First-principles data

Within DD-PBE0 on HSE06 geometries, the Al-Y pair (Al_{La}–Y_{La}) in hexagonal lanthanum oxide (P3̄m1, No. 164) (charge -1, spin 1/2, about Cs symmetry, nucleus: La with 7 O at 2.41 to 2.94 Å, 3.64 Å from the atom with the most spin, mean of 2 alike) (remark: the isotropic part lacks core polarization) is found to have an isotropic ¹³⁹La hyperfine coupling a of 15.1 MHz and an axial ¹³⁹La hyperfine coupling b (A∥ = a + 2b) of 8.34 MHz.